Calculations on B2 ScAl (+2.4% biaxial strain in the (001) plane, other dimensions held) with revPBE yield a density of states within about 0.2 eV of the Fermi level of 0.434 states/eV per atom and a mean Fermi velocity of 4.543 10⁵ m/s.
Calculations on rhombohedral CuGaO2 (R3m, No. 160) with GGA-PBEsol yield an energy of formation of -1.12 eV/atom.
With optB88-vdW, we obtain for rhombohedral AuO2 (R-3m, No. 166) (remark: without LO-TO splitting) a top optical phonon of 432 cm-1.
With GGA-PBEsol, we obtain for tetragonal ordered K0.5Na0.5TaS3 (P4/mmm, No. 123) a lattice constant a of 4.796 Å, a lattice constant c of 9.588 Å, a density of 4.642 g/cm³, a mean distance to the nearest neighbour of 2.593 Å, a shortest distance from Ta to its first shell of neighbours of 2.389 Å and a longest distance from Ta to its first shell of neighbours of 2.405 Å.
Calculations on tetragonal GeBiSbTe4 (I-4m2, No. 119) with PET-OMAD-S (machine-learned potential) yield a lowest optical phonon at the zone centre (negative if imaginary) of -91.66 cm⁻¹.
With LDA, we obtain for hexagonal ordered W0.5Mo0.5Se2 (P-6m2, No. 187) (remark: without LO-TO splitting) a top optical phonon of 356 cm-1.
Calculations on a free-standing 2D crystal of ordered Sn0.5Ge0.5Se1.25S0.75 (+2.4% biaxial strain in its plane) with GGA-PBEsol (remark: doubtful) yield an electron affinity of 5.75 eV.
Calculations on trigonal ordered Mg0.25Zn0.75S (P3m1, No. 156) with AM05 yield a volume of 20.1 Å³/atom.